Calculated properties

gaseous BrF3, name: bromine trifluoride / G0W0@ωB97X-D3(BJ)//ωB97X-D3(BJ) / binding energy of occupied level 7 (counted from the highest, with levels of like energy grouped) 18.2 eV / binding energy of occupied level 8 (counted from the highest, with levels of like energy grouped) 19.2 eV
Ni occupying a Co site at the coincidence-site-lattice Σ5 (310)[001] symmetric tilt boundary in fluorite CoSi$_2$, area per solute atom of 0.89 nm² / PBEsol (remark: not checked against measurements; the fracture surfaces are metastable) / Rice-Wang change in the work of separation per solute atom (negative if embrittling) (solute at its most stable site on either fracture surface) -0.26 eV
the reaction Cu(iPr-amd)* → Cu(CH3CH(CH2)NC(CH3)NCH(CH3)CH3)* + H* on Al-terminated θ-CuAl2(001) precovered with 16.4 H per nm², 1.83 nm² cell, iPr-amd: N,N'-diisopropylacetamidinate / optB88-vdW//rev-vdW-DF2 (remark: the same calculation in rev-vdW-DF2 missed its lab check on clean surfaces' barriers; the surface itself rearranges; the layer rearranges into a higher form than its reference, and a lower one may exist; may include a further rebuilding of the surface) / activation barrier from the adsorbed reactant 1.99 eV / energy of the transition state less that on the clean surface, both relative to the gas 0.58 eV
carborundum (SiC) [F-43m], nitrogen on the carbon sublattice at the Si-core 30° Shockley partial dislocation, Burgers vector 1/6⟨112⟩, line along ⟨110⟩, glide plane (111), core structure: glide set, with its core atoms paired along the line, one defect per 12.3 Å of line / r2SCAN / distance from N to its nearest atom (at the core, charge +1) 1.84 Å / Löwdin charge of N (at the core, charge +1) -0.87 e / distance of its best site from the core's centre (charge +1) 2.4 Å / excess Voronoi volume of its best site in the clean core (charge +1) -3.0 %